formula	space group	system	method	remark	result
first intermediate (IM1) of the aqueous Ti(OH)3-OTi(OH)3 + H2SO4 reaction (Ti–O cleavage, TiO2 cluster model)	-	3 further explicit waters, etchant at 1 mol/L, its parts already together, a path on which the metal first binds the new group; at this point: with the bond whole and a new group other than water on the metal	ωB97M-V/SMD//B3LYP-D4	-	Ti-O Wiberg bond order (bond to the leaving group) 0.68; net atomic charge of the titanium centre from intrinsic atomic orbitals 1.41 e; IAO partial charge of the leaving oxygen atom -0.69 e
Si(OEt)4 adsorbed on a free monolayer of WS2	-	molecular adsorbate, areal density 0.72 nm⁻²	rev-vdW-DF2//r2SCAN+rVV10	not checked against measurements	E_ads (negative for stable adsorption) -0.70 eV
hydroxylated hexagonal La2O3(0001), with 10.0 OH per nm²	-	surface O atom (bonded to 3 La, and to Al of the adsorbate; 0.7 Å below the adsorbate-free surface's top heavy atom) beside the adsorbed product of the step O-AlMe(OiPr)* + H2O → O-Al(OH)(OiPr)* + CH4 (earlier: AlMe2(OiPr) monomer binds at O-H and loses Me as CH4), coverage 0.83 per nm²	HSE06 ΔSCF on r2SCAN+rVV10 geometries	its lab check passed, but had no case like this; one of several forms of this termination; the surface is metastable, as it has a lower form; the product may have lower forms; a little less sure, as it converged slowly	binding energy Eb of the oxygen 1s level with respect to the vacuum level of the surface without adsorbates (calibrated to one measured line) 532.91 eV
β-Si3N4(0001) with 6.0 NH2 and 6.0 NH per nm², then modified (added HF: 1.3 per nm²)	-	recoil ejection of H from the surface, kick along the outward normal to the H atom and not to its ligands, which has 1 H-F bond to the surface or its ligands and lies 1.54 Å below the highest atom, 1.50 nm² cell at 0 K	r2SCAN molecular dynamics	not checked against measurements; it passes close to another atom; a weaker kick sends it skimming sideways, and might free it in the end	critical recoil energy 6.85 eV; threshold recoil energy divided by the unrelaxed removal energy 1.26
c-BN	-	complex of a nitrogen monovacancy and substitutional magnesium on the boron site, energetically preferred configuration in each charge state	DFT-r2SCAN	not checked against measurements	Ω_rel at q = 0 5.9 Å³; strain derivative of the formation energy in charge state 0 under tensile biaxial strain in the (001) plane -226 meV/%; strain derivative of the defect formation energy for uniaxial stress along [110] (tensile strain positive), charge state 0, minimum over defect orientations -129 meV/%; rate of change of the formation energy with uniaxial-stress tensile strain along [110], q = 0, highest value over orientations -98 meV/%
HfC	Fm-3m	Os migration by the vacancy mechanism, on C's site, paired with a vacancy of C	DFT-r2SCAN	-	Bader charge on Os at the saddle point -1.14 e; transition-state osmium magnetic moment 0 μB; transition-state relaxation volume 22.9 Å³; minimum Os-C distance at the transition state 1.97 angstrom; minimum Os-Hf distance at the transition state 2.47 angstrom
monoclinic ZrO2	P21/c	Ta on Zr's site next to a vacancy of O, charge 0, spin 1/2, on the O site with 4 Zr at a mean 2.21 Å, about C1 symmetry	r2SCAN on HSE06 geometries	-	sum of O atomic spin populations 0.25 electrons; sum of Ta atomic spin populations 0.56 electrons; sum of Zr atomic spin populations 0.19 electrons
orthorhombic Hf0.5Zr0.5O2(100) slab supported on non-crystalline Al2O3	-	Zr atom (bonded to 6 O at 2.01 to 2.24 Å; 2.4 Å from the defect's centre; 1.5 Å into the orthorhombic Hf0.5Zr0.5O2 from the interface) at an O vacancy (charge +2; at the interface) in a stack	PBEsol ΔSCF on HSE06 geometries	atoms' shifts narrowly missed their lab check; one small model of the interface; the alloy is an ordered stand-in	Zr 3d CLS referenced to the mean line inside the orthorhombic Hf0.5Zr0.5O2 without the defect 0.22 eV; initial-state ΔEB of Zr 3d relative to the mean line in orthorhombic Hf0.5Zr0.5O2 without the defect 0.10 eV; final-state relaxation contribution to the Zr 3d binding energy shift relative to the average for atoms inside pristine orthorhombic Hf0.5Zr0.5O2 0.12 eV